Calculated properties

With r2SCAN, we obtain for LaGaAl₃ (space group No. 42) a mean density of states in a window of roughly ±0.4 eV centred on EF of 0.445 states/eV per atom.
Calculations on Ba₆SrCa₂Zn₃ (space group No. 35) with vdW-DF-cx yield a mean density of states in a window of roughly ±0.4 eV centred on EF of 1.201 states/eV per atom.
Calculations on rock-salt hafnium(IV) carbide with r²SCAN+rVV10 yield a mean density of states in a window of roughly ±0.4 eV centred on EF of 0.121 states/eV per atom.
With r2SCAN, we obtain for Cu₄SnAs₁₀ (space group No. 160) (on the lattice of Cu4SnP10) a mean density of states in a window of roughly ±0.4 eV centred on EF of 0.134 states/eV per atom.
With PBEsol, we obtain for LaFeCo₂ (space group No. 12) (remark: doubtful: it relaxed to a cell whose proportions differ from the given one's by over 8%) a mean density of states in a window of roughly ±0.4 eV centred on EF of 1.083 states/eV per atom, a spin polarization near the Fermi level of -29.16 %, an ω_max(Γ) of the simulation cell of 296.2 cm⁻¹ and a largest atomic spin magnetic moment of 1.751 μB.
With r2SCAN, we obtain for Pd₉AlIn₂ (space group No. 71) a mean density of states in a window of roughly ±0.4 eV centred on EF of 0.454 states/eV per atom, an ω_max(Γ) of the simulation cell of 247.0 cm⁻¹ and an energy of mixing ΔE_mix (reference states: Pd₃In and Pd₃Al, both in space group I4/mmm) of 0.471 meV atom⁻¹.
With r2SCAN, we obtain for Sn₅GeSi₃C₃ (space group No. 157) a mean density of states in a window of roughly ±0.4 eV centred on EF of 0.213 states/eV per atom, an ω_max(Γ) of the simulation cell of 552.1 cm⁻¹ and an energy of mixing ΔE_mix (reference states: Ge₂SiC and Sn₂SiC, both in space group P3m1) of 66.25 meV atom⁻¹.
With PBEsol, we obtain for B2 PdAl (space group Pm-3m) a mean density of states in a window of roughly ±0.4 eV centred on EF of 0.313 states/eV per atom.
With HSE06, we obtain for Ca₄Cd₄Si₃Ge (space group No. 107) (remark: doubtful) a mean density of states in a window of roughly ±0.4 eV centred on EF of 0.144 states/eV per atom.
With LDA, we obtain for Zr₂Pt₂Se₇Te (space group No. 156) a mean density of states in a window of roughly ±0.4 eV centred on EF of 0.261 states/eV per atom.
With HSE06, we obtain for Pt₄AgTiCu₄ (space group No. 47) a mean density of states in a window of roughly ±0.4 eV centred on EF of 0.312 states/eV per atom and an energy of mixing ΔE_mix (reference states: Pt₄AgCu₅ and Pt₄AgTi₅, both in space group Pmmm) of -143.3 meV atom⁻¹.
With HSE06, we obtain for ScTiAl₆ (space group No. 225) a mean density of states in a window of roughly ±0.4 eV centred on EF of 0.326 states/eV per atom.
Calculations on Nb₃CuAu₂Zn₆ (space group No. 65) (-3.6% uniaxial strain along [010]) with optB88-vdW yield a mean density of states in a window of roughly ±0.4 eV centred on EF of 0.420 states/eV per atom.
Calculations on Ca₃Mg₂Al (space group No. 123) with mBEEF yield a mean density of states in a window of roughly ±0.4 eV centred on EF of 0.637 states/eV per atom.
Calculations on PtSn (space group No. 62) with r2SCAN yield a mean density of states in a window of roughly ±0.4 eV centred on EF of 0.255 states/eV per atom and an ω_max(Γ) of the simulation cell of 194.2 cm⁻¹.
Calculations on ScRhCoCd (space group No. 44) with HSE12s yield a mean density of states in a window of roughly ±0.4 eV centred on EF of 0.519 states/eV per atom, a spin polarization near the Fermi level of -16.92 % and a largest atomic spin magnetic moment of 1.952 μB.
With r2SCAN, we obtain for Zr₈Co₂NiPd (space group No. 89) a mean density of states in a window of roughly ±0.4 eV centred on EF of 1.156 states/eV per atom.
With LDA, we obtain for VAu (space group No. 123) a mean density of states in a window of roughly ±0.4 eV centred on EF of 1.240 states/eV per atom.
With LDA, we obtain for PdBi₂ (space group No. 205) a mean density of states in a window of roughly ±0.4 eV centred on EF of 0.464 states/eV per atom.
Calculations on HfTa3Nb2C6 (space group P3m1) with revTPSS yield a mean density of states in a window of roughly ±0.4 eV centred on EF of 0.309 states/eV per atom.
Calculations on Ga2Al3O8 (space group C2/m) (+2% biaxial strain in the (010) plane, other dimensions held) with LDA yield a mean density of states in a window of roughly ±0.4 eV centred on EF of 0.415 states/eV per atom.
Calculations on Pd₇PtIn₄ (space group No. 2) with r2SCAN yield a mean density of states in a window of roughly ±0.4 eV centred on EF of 0.319 states/eV per atom, an ω_max(Γ) of the simulation cell of 192.7 cm⁻¹ and an energy of mixing ΔE_mix (reference states: Pd₂In and Pt₂In, both in space group C2/m) of 0.449 meV atom⁻¹.
Calculations on Y₆C₃SeS₂ (space group No. 12) with PBEsol yield a mean density of states in a window of roughly ±0.4 eV centred on EF of 0.174 states/eV per atom, an isotropic shear modulus μ (Hill approximation) of 77.04 GPa, a modulus of elasticity (Hill average) of 187.0 GPa, an ω_max(Γ) of the simulation cell of 465.6 cm⁻¹, an energy of mixing ΔE_mix (reference states: Y₂CS and Y₂CSe, both in space group R-3m) of 5.231 meV atom⁻¹ and a Poisson's ratio (Hill) of 0.213.
With LAK, we obtain for Mo₂Sn₂PtS₁₀ (space group No. 164) a mean density of states in a window of roughly ±0.4 eV centred on EF of 0.243 states/eV per atom, a spin polarization near the Fermi level of -14.76 % and a largest atomic spin magnetic moment of 0.157 μB.
With HSE06, we obtain for InNiO₂ (space group No. 12) (remark: doubtful: this method may have relaxed the cell to another structure than the given one) a mean density of states in a window of roughly ±0.4 eV centred on EF of 0.068 states/eV per atom and a spin polarization near the Fermi level of 71.00 %.
With HISS, we obtain for Y₆Ge₃Se₂S (space group No. 12) a mean density of states in a window of roughly ±0.4 eV centred on EF of 0.125 states/eV per atom and an energy of mixing ΔE_mix (reference states: Y₂GeSe and Y₂GeS, both in space group R-3m) of 3.574 meV atom⁻¹.
Calculations on Pb₃Si₅Ge₈ (space group No. 160) (on the lattice of Sn3Si5Ge8) with HSE06 yield a mean density of states in a window of roughly ±0.4 eV centred on EF of 0.090 states/eV per atom.
Calculations on BaVN₃ (space group No. 63) with r2SCAN yield a mean density of states in a window of roughly ±0.4 eV centred on EF of 0.173 states/eV per atom.
With PBEsol, we obtain for TiMo₂Al₉ (space group No. 69) a mean density of states in a window of roughly ±0.4 eV centred on EF of 0.387 states/eV per atom, an isotropic shear modulus μ (Hill approximation) of 79.51 GPa, a modulus of elasticity (Hill average) of 199.5 GPa, a Poisson's ratio (Hill) of 0.255, a longitudinal sound velocity vl (polycrystalline) of 7.360 km/s and a shear sound speed (polycrystalline) of 4.223 km/s.
Calculations on Y₃Sc₅O₄ (space group No. 5) with PBEsol yield a mean density of states in a window of roughly ±0.4 eV centred on EF of 0.743 states/eV per atom, an isotropic shear modulus μ (Hill approximation) of 59.93 GPa, a modulus of elasticity (Hill average) of 150.9 GPa, an ω_max(Γ) of the simulation cell of 466.0 cm⁻¹, an energy of mixing ΔE_mix (reference states: Sc₂O and Y₂O, both in space group I41/amd) of 44.85 meV atom⁻¹ and a Poisson's ratio (Hill) of 0.259.
Calculations on NiIn₂ (space group No. 140) with r2SCAN yield a mean density of states in a window of roughly ±0.4 eV centred on EF of 0.461 states/eV per atom.
With LDA (VWN), we obtain for Fe₆AlGaSi₄ (space group No. 139) (+3% uniaxial strain along [001]) a mean density of states in a window of roughly ±0.4 eV centred on EF of 0.665 states/eV per atom.